First-principles data

When MgCdS2 in I-42d, No. 122 is calculated with r2SCAN, the mean atomic volume is 24.0 Å^3/atom.
We ran PBEsol on Eu2Rh4AsP3 in Amm2, No. 38 and found that its mean atomic volume is 16.0 Å^3/atom.